With r2SCAN, we obtain for an O atom (bonded to 3 Zn; to 4 Zn without the defect; 3.17 Å from the defect) at an O vacancy (charge 0; the missing O was bonded to 1 Ga and 3 Zn; nearest metals Zn at 1.5 Å, Ga at 1.7 Å, Zn at 2.0 Å, Zn at 3.1 Å and Zn at 3.2 Å) in amorphous gallium-zinc oxide (1:2 Ga:Zn) (remark: not checked against measurements; a learned potential made the glass; with the core hole its sign may differ) a ΔEB(O 1s, initial state) with respect to the pristine-film O average of -0.63 eV and an initial-state O 1s core-level shift (CLS) from the same atom's binding energy in the pristine structure of -0.28 eV.
Calculations on an O atom (bonded to 1 In, 1 Ga and 1 Zn; 3.28 Å from the defect) at an O vacancy holding one H (charge -1; as H on metal; the missing O was bonded to 1 In and 2 Zn; nearest metals Zn at 1.9 Å, In at 2.4 Å, Zn at 2.8 Å, Ga at 3.2 Å and Ga at 3.4 Å) in reduced-density amorphous InGaZnO4 (ρ = 5.24 g cm⁻³) with r2SCAN (remark: not checked against measurements; a learned potential made the glass; metals trap two of the electrons, and in HSE06 such forms are almost never as stable as charge +1; without the cell's charged background, about 0.2 eV higher per unit of positive charge; with the core hole its sign may differ) yield a ΔEB(O 1s, initial state) with respect to the pristine-film O average of 0.11 eV and an initial-state O 1s core-level shift (CLS) from the same atom's binding energy in the pristine structure of 0.23 eV.
With r2SCAN, we obtain for an O atom (bonded to 4 Zn; 2.90 Å from the defect) at an O vacancy (charge 0; the missing O was bonded to 1 In and 3 Zn; nearest metals In at 1.9 Å, Zn at 2.0 Å, Zn at 2.5 Å, Zn at 2.6 Å and Zn at 3.3 Å) in amorphous indium-zinc oxide (1:2 In:Zn) (remark: not checked against measurements; a learned potential made the glass; the structure isn't a minimum in HSE06; includes a lasting rearrangement of the glass; with the core hole its sign may differ) a ΔEB(O 1s, initial state) with respect to the pristine-film O average of 0.10 eV and an initial-state O 1s core-level shift (CLS) from the same atom's binding energy in the pristine structure of 0.15 eV.
Calculations on an O atom (bonded to 4 In; 3.55 Å from the defect) at interstitial H (charge +1; as a hydroxyl; nearest metals Ga at 2.4 Å, In at 2.5 Å, Ga at 2.5 Å, In at 2.6 Å and In at 3.3 Å) in amorphous indium-gallium oxide (3:1 In:Ga) with r2SCAN (remark: not checked against measurements; a learned potential made the glass; without the cell's charged background, about 0.2 eV higher per unit of positive charge; with the core hole its sign may differ) yield a ΔEB(O 1s, initial state) with respect to the pristine-film O average of -0.61 eV and an initial-state O 1s core-level shift (CLS) from the same atom's binding energy in the pristine structure of 0.05 eV.
Calculations on an O atom (bonded to 4 In; 3.71 Å from the defect) at interstitial H (charge +1; as a hydroxyl; nearest metals In at 2.6 Å, In at 2.8 Å, In at 2.8 Å, In at 3.0 Å and Ga at 3.1 Å) in amorphous In-Ga-Zn oxide (In:Ga:Zn = 2:1:1) with r2SCAN (remark: not checked against measurements; a learned potential made the glass; without the cell's charged background, about 0.2 eV higher per unit of positive charge; with the core hole its sign may differ) yield a ΔEB(O 1s, initial state) with respect to the pristine-film O average of 0.06 eV and an initial-state O 1s core-level shift (CLS) from the same atom's binding energy in the pristine structure of 0.04 eV.
With r2SCAN, we obtain for an O atom (neighbours Ga at 1.89 Å (which has 4 O), Ga at 1.90 Å (3 O), Zn at 2.05 Å (4 O), Zn at 2.37 Å (4 O); 2.36 Å from the defect) at an O vacancy (charge 0; the missing O was bonded to 1 In, 1 Ga and 2 Zn; nearest metals Ga at 1.7 Å, In at 1.9 Å, Zn at 2.4 Å, Zn at 2.9 Å and Zn at 2.9 Å) in amorphous 3:1:2 indium-gallium-zinc oxide (remark: not checked against measurements; a learned potential made the glass; includes a lasting rearrangement of the glass; with the core hole its sign may differ) a ΔEB(O 1s, initial state) with respect to the pristine-film O average of 0.64 eV and an initial-state O 1s core-level shift (CLS) from the same atom's binding energy in the pristine structure of 0.81 eV.
With r2SCAN, we obtain for an O atom (bonded to 3 Ga; to 4 Ga without the defect; 3.66 Å from the defect) at an O vacancy (charge +2; the missing O was bonded to 2 Ga; nearest metals Ga at 2.4 Å, Ga at 2.7 Å, Ga at 3.0 Å, Ga at 3.3 Å and Ga at 3.5 Å) in amorphous Ga2O3 (a-Ga2O3) (remark: not checked against measurements; a learned potential made the glass; without the cell's charged background, about 0.2 eV higher per unit of positive charge; with the core hole its sign may differ) a ΔEB(O 1s, initial state) with respect to the pristine-film O average of 0.03 eV and an initial-state O 1s core-level shift (CLS) from the same atom's binding energy in the pristine structure of -0.17 eV.
With r2SCAN, we obtain for an O atom (bonded to 2 In and 2 Zn; 2.94 Å from the defect) at interstitial H (charge -1; as a hydroxyl; nearest metals Zn at 2.3 Å, Zn at 2.5 Å, Zn at 2.6 Å, In at 2.9 Å and Zn at 2.9 Å) in amorphous 1:1:2 indium-gallium-zinc oxide (remark: not checked against measurements; a learned potential made the glass; it may ionize in a larger cell; metals trap two of the electrons, and in HSE06 such forms are almost never as stable as charge +1; includes a lasting rearrangement of the glass; without the cell's charged background, about 0.2 eV higher per unit of positive charge; with the core hole its sign may differ) a ΔEB(O 1s, initial state) with respect to the pristine-film O average of 0.41 eV and an initial-state O 1s core-level shift (CLS) from the same atom's binding energy in the pristine structure of -0.09 eV.
With r2SCAN, we obtain for an O atom (bonded to 2 In, 1 Ga and 1 Zn; 3.92 Å from the defect) at an O vacancy holding one H (charge -1; as H on metal; the missing O was bonded to 3 In; nearest metals In at 1.8 Å, In at 1.9 Å, In at 2.1 Å, Ga at 3.5 Å and In at 3.7 Å) in amorphous In-Ga-Zn oxide (In:Ga:Zn = 3:1:1) (remark: not checked against measurements; a learned potential made the glass; it may ionize in a larger cell; metals trap two of the electrons, and in HSE06 such forms are almost never as stable as charge +1; without the cell's charged background, about 0.2 eV higher per unit of positive charge; with the core hole its sign may differ) a ΔEB(O 1s, initial state) with respect to the pristine-film O average of -0.47 eV and an initial-state O 1s core-level shift (CLS) from the same atom's binding energy in the pristine structure of 0.06 eV.
With r2SCAN, we obtain for an O atom (bonded to 4 In; 2.17 Å from the defect) at an O vacancy holding two H (charge +2; as one H on metal and a hydroxyl; the missing O was bonded to 4 In; nearest metals In at 2.0 Å, In at 2.3 Å, In at 2.4 Å, In at 3.0 Å and In at 3.7 Å) in amorphous In2O3 (a-In2O3) (remark: not checked against measurements; a learned potential made the glass; without the cell's charged background, about 0.2 eV higher per unit of positive charge; with the core hole its sign may differ) a ΔEB(O 1s, initial state) with respect to the pristine-film O average of -0.14 eV and an initial-state O 1s core-level shift (CLS) from the same atom's binding energy in the pristine structure of 0.06 eV.
Calculations on an O atom (bonded to 4 In; 3.21 Å from the defect) at interstitial H (charge +1; as a hydroxyl; nearest metals In at 2.6 Å, In at 2.6 Å, In at 2.7 Å, In at 3.2 Å and In at 3.5 Å) in amorphous 4:1:1 indium-gallium-zinc oxide with r2SCAN (remark: not checked against measurements; a learned potential made the glass; the structure isn't a minimum in HSE06; without the cell's charged background, about 0.2 eV higher per unit of positive charge; with the core hole its sign may differ) yield a ΔEB(O 1s, initial state) with respect to the pristine-film O average of 0.67 eV and an initial-state O 1s core-level shift (CLS) from the same atom's binding energy in the pristine structure of -0.05 eV.